r2SCAN+U+rVV10 run on FeO(NO3) in Pna21, (110) surface (remark: perhaps lowered by a distortion) finished: E_surf = 0.20 J m-2
DFT-r2SCAN run on Sc5As4Se in Immm finished: density ρ = 4.89 g/cm³, energy relative to competing phases = 3 meV per atom, atomisation energy per atom = 5.10 eV per atom, density of states at the Fermi energy = 0.20 per eV per atom
r2SCAN+U+rVV10 run on CuGa3O5 in C2/m finished: shear modulus of elasticity = 66 GPa, Young's modulus = 176 GPa
DFT-r2SCAN run on Hf15PtGe16 in Cm finished: density ρ = 11.44 g/cm³, energy relative to competing phases = 88 meV per atom, atomisation energy per atom = 5.72 eV per atom, density of states at the Fermi energy = 0.31 per eV per atom
DFT-r2SCAN run on Cs2HfO2(O2) in Cmcm finished: formation energy = -2.30 eV per atom
DFT-r2SCAN run on Ba3Ca4H12Cl2 in P-6 finished: shear modulus of elasticity = 27 GPa, Young's modulus = 65 GPa
DFT-r2SCAN run on orthorhombic Sr2Ge in Pnma finished: density ρ = 4.07 g/cm³, energy relative to competing phases = -59 meV per atom, atomisation energy per atom = 3.14 eV per atom
DFT-r2SCAN run on Sc3Ti3C4 in P-3m1 finished: shear modulus of elasticity = 95 GPa, Young's modulus = 230 GPa
DFT-r2SCAN run on Sc2C in P-3m1 finished: elongation of the Wulff polyhedron = 1, equilibrium crystal shape (ECS) flatness = 1.37, weighted surface energy of the Wulff shape = 1.22 J m-2, ΔEf (5 nm particle) = -0.369 eV per atom, relative area of the {0001} form in the equilibrium morphology = 20 %
DFT-HSE06 run on LiAg2VO4 in I-42m finished: theoretical Eg^dir = 3.18 eV
r2SCAN+rVV10 run on HgBe4Te5 in I-4, (211) surface (remark: may be polar) finished: E_surf = 0.65 J m-2
DFT-r2SCAN run on MgSc2SnO6 in R-3 finished: formation energy = -2.98 eV per atom
DFT-r2SCAN run on Ca3Dy2O6 in C2/m finished: mean atomic volume = 15.0 Å^3/atom
r2SCAN+rVV10 run on HfSb5Se12 in P-1 finished: shear modulus of elasticity = 8 GPa, Young's modulus = 20 GPa
DD-r2SCANH with spin-orbit coupling run on alpha-Cs2MoO4 finished: DD-r²SCANH Eg(min. direct) − Eg(fundamental) = 0.00 eV
DFT-r2SCAN run on Mn2Fe3NiSi2 in P42/nnm finished: incompressibility = 198 GPa